| crystal | space group | method | density of states within about 0.2 eV of the Fermi energy [states/eV per atom] | DOS spin polarization near EF [%] | maximum local spin moment [μB] |
|---|---|---|---|---|---|
| FeCo2Ni | P4/mmm | r2SCAN | 0.703 | -60.41 | 2.918 |